We ran DFT-r2SCAN on rutile-type tungsten dioxide ((100) in-plane biaxial strain of +1%, no out-of-plane cell relaxation) and found that its average nearest-neighbor distance is 1.978 angstrom, its shortest W–neighbor distance in the first coordination shell is 1.978 angstrom and its longest W–X distance (X = first-shell neighbor) is 2.056 angstrom.

We ran DFT-PBEsol on CoTa2 (I4/mcm, no. 140) (-3% (001) biaxial strain) (remark: without LO-TO splitting) and found that its highest phonon wavenumber at q = 0 (without LO–TO splitting) is 322 cm^-1.

When Zr2S (P63/mmc) is calculated with DFT-r2SCAN, the lattice parameter along the a axis is 3.447 angstrom, the unit cell dimension c is 11.92 angstrom, the D_calc is 5.808 g/cm3, the average nearest-neighbor distance is 2.653 angstrom, the shortest Zr–neighbor distance in the first coordination shell is 2.653 angstrom and the longest Zr–X distance (X = first-shell neighbor) is 2.653 angstrom.

When Sc3In3GaN7 (R3m) (+1% biaxial strain in the (0001) plane, other dimensions held) is calculated with DFT-r2SCAN, the lowest Γ-point phonon frequency excluding acoustic modes (imaginary reported as negative) is 63.55 cm^-1, the average high-frequency dielectric constant is 8.903 and the long-wavelength refractive index n_∞ averaged over polarisation directions is 2.984.

We ran DFT-HSE06 on C3Mo4N3Ta2 (P3m1, no. 156) and found that its formation energy from the elements is -0.38 eV atom⁻¹.

When Al8NiZr2 (P4/mmm, no. 123) is calculated with DFT-HSE06, the lowest Γ-point phonon frequency excluding acoustic modes (imaginary reported as negative) is 116.3 cm^-1.

When C2N2TaZr3 (Cmmm, no. 65) is calculated with DFT-PBEsol, the lowest Γ-point phonon frequency excluding acoustic modes (imaginary reported as negative) is 114.4 cm^-1, the electron-phonon coupling strength λ is 0.592 and the 300 K electron mean free path is 6.205 nm.

We ran DD-RSH-CAM on BiRbSTe (R3m, no. 160) and found that its theoretical E_g (direct) is 2.101 eV.

We ran PET-OMAD-S (machine-learned potential) on ordered In0.2Al0.8P (I-4, no. 82) and found that its polycrystalline shear modulus in the Voigt-Reuss-Hill approximation is 38.94 GPa, its Hill-averaged Young's modulus is 100.4 GPa, its elastic constant C11 is 122.6 GPa, its elastic constant C12 is 52.72 GPa, its elastic constant C13 is 61.99 GPa and its elastic constant C33 is 113.8 GPa.

We ran DFT-PBEsol on ordered Mg0.4Cd0.6Se (R-3m, no. 166) and found that its volume per atom is 21.6 Å³/atom.

When wolframite indium tantalate (shear strain of +2.25% between the [100] and [010] directions) is calculated with DD-r²SCANH, the theoretical E_g (direct) is 6.369 eV.

We ran HSEsol on ZnGa3Si4 (Imm2) (on the lattice of ZnGa3Al4) and found that its theoretical energy gap is 0.00 eV.

We ran PET-MAD-S 1.6 (machine-learned potential) on CGe2SiSn4 (Amm2, no. 38) (+1.6% uniaxial strain parallel to [100]) and found that its lowest Γ-point phonon frequency excluding acoustic modes (imaginary reported as negative) is 47.99 cm^-1.

When CaPS3 (R-3, no. 148) is calculated with SCAN, the theoretical energy gap is 3.20 eV.

When BaBeCaSb2 (Cmc2_1, no. 36) (-1.6% (100) biaxial strain) is calculated with PET-OMat-S (machine-learned potential), the energy relative to the unstrained structure is 3.587 meV per atom and the mean in-plane normal stress in the tension-positive convention is -1.157 GPa.

We ran DFT-r2SCAN on Co2CuPt6W3 (Cmmm, no. 65) and found that its formation energy from the elements is -0.21 eV atom⁻¹.

We ran DFT (LDA) on BiFTe (P6_3mc, no. 186) and found that its volume per atom is 25.6 Å³/atom.

We ran DFT-r2SCAN on TaMo3 (Fm-3m) and found that its D_calc is 12.08 g/cm3, its average nearest-neighbor distance is 2.756 angstrom, its lattice parameter along the a axis is 6.364 angstrom and its average Ta-site bond length (8 nearest neighbors) is 2.756 angstrom.

When LiSi2Sb3 (Imm2) is calculated with HISS (remark: without LO-TO splitting), the highest phonon wavenumber at q = 0 (without LO–TO splitting) is 406 cm^-1.

When Hf2B3C (Imm2) is calculated with DFT-PBEsol, the incompressibility is 267 GPa.

When PdO2 (palladium dioxide) (R-3m, no. 166) is calculated with rVV10, the incompressibility is 78 GPa.

When Pb6SSe4Te (P3m1, no. 156) is calculated with PET-OMat-S (machine-learned potential), the polycrystalline shear modulus in the Voigt-Reuss-Hill approximation is 22.47 GPa, the Hill-averaged Young's modulus is 57.47 GPa, the elastic constant C11 is 71.50 GPa, the elastic constant C12 is 24.07 GPa, the elastic constant C13 is 34.56 GPa and the elastic constant C33 is 60.96 GPa.

We ran DFT-r2SCAN on In2LiPS2 (I-4m2, no. 119) and found that its Tr(κ_L)/3 at 300 K is 15.85 W/(m K), its lattice contribution to the thermal conductivity normal to the c axis at 300 K is 20.40 W/(m K) and its mean phonon thermal conductivity κ_ph at 300 K, excluding phonon-isotope scattering is 15.98 W/(m K).

We ran DFT-r2SCAN on C4NbSiZr2 (P3m1, no. 156) and found that its theoretical energy gap is 0.00 eV.